{"compound": "2H-WSe2", "system": "O on the Se site (OSe), 2H polytype, at the measured lattice, charge 0, atom: W with 1 O at 2.08 Å and 5 Se at 2.52 to 2.54 Å, 2.1 Å from the defect", "method": "HSE06 ΔSCF on r2SCAN geometries", "remark": "such values missed their lab check, which had only other elements", "W 4f BE shift vs. pristine crystal [eV]": 0.30}